Crystal; Symmetry; Theory; Result
RbInThCl6; P-31c; r2SCAN+rVV10; "nearest-neighbour Th–Cl distance 2.69 Å; nearest-neighbour In–Cl distance 3.16 Å; nearest-neighbour Rb–Cl distance 3.28 Å"
Ba8Fe8O21; P1; r2SCAN+U; "nearest-neighbour Fe–O distance 1.80 Å; nearest-neighbour Ba–O distance 2.54 Å"
C11H10AgN3O3; P2/c; r2SCAN+rVV10; "nearest-neighbour C–H distance 1.08 Å; nearest-neighbour O–N distance 1.25 Å; nearest-neighbour C–N distance 1.34 Å; nearest-neighbour Ag–N distance 2.20 Å"
C10H8Cl2MnN2; Pban; r2SCAN+rVV10; "nearest-neighbour H–C distance 1.08 Å; nearest-neighbour N–C distance 1.34 Å; shortest C–C distance 1.38 Å; nearest-neighbour N–Mn distance 2.25 Å; nearest-neighbour Mn–Cl distance 2.53 Å"
MnSb2O6; P321; r2SCAN+U; "nearest-neighbour Sb–O distance 1.98 Å; nearest-neighbour Mn–O distance 2.12 Å"
Ba6NiAgAu2; R3; r2SCAN; "nearest-neighbour Ba–Ni distance 3.13 Å; nearest-neighbour Ba–Au distance 3.28 Å; nearest-neighbour Ba–Ag distance 3.39 Å"
Li4GaBr5; P3m1; r2SCAN+rVV10; "nearest-neighbour Li–Br distance 2.49 Å; nearest-neighbour Ga–Br distance 2.91 Å"
Mg3Cu4Ge2; P-62m; r2SCAN; "nearest-neighbour Cu–Ge distance 2.48 Å; shortest Cu–Cu distance 2.50 Å; nearest-neighbour Mg–Cu distance 2.63 Å"
SrLaI5; P21/m; r2SCAN+rVV10; "nearest-neighbour La–I distance 3.18 Å; nearest-neighbour Sr–I distance 3.27 Å"
Ho3NbO7; P-1; r2SCAN; "nearest-neighbour Nb–O distance 1.96 Å; nearest-neighbour Ho–O distance 2.17 Å"
Mg2Ir4In2B; I4/mmm; r2SCAN; "nearest-neighbour Ir–B distance 2.04 Å; nearest-neighbour Mg–B distance 2.29 Å; nearest-neighbour Ir–In distance 2.87 Å"
VPd6Tl; P4/mmm; r2SCAN; "shortest Pd–Pd distance 2.71 Å; nearest-neighbour V–Pd distance 2.71 Å; nearest-neighbour Pd–Tl distance 2.79 Å"